Computed values

r2SCAN on r2SCAN+rVV10 geometries predicts that a surface Al atom (bonded to 6 Ru and 3 Al, and to Ti of the adsorbate; 0.1 Å below the adsorbate-free surface's top heavy atom; one of 2 alike) beside reacted TiBr4 (split into Br3Ti (on Al and Ru) and Br (on Ru)) on clean RuAl(110) slab (adsorption density 1.00 nm⁻²) (remark: other products may be lower) has a net Bader charge of the aluminum atom in the ground state of 1.81 e and an Al Bader charge (core-hole state, incl. hole charge) of 0.38 e.

r²SCAN gives a complex of interstitial oxygen and interstitial oxygen in sapphire (aluminum(III) oxide) (charge 0, atom: Al with 6 O at 1.80 to 2.10 Å, 1.8 Å from the defect) a net Bader charge on Al in the ground state of 2.50 e and a change in Al Bader charge relative to the perfect crystal of -0.01 e.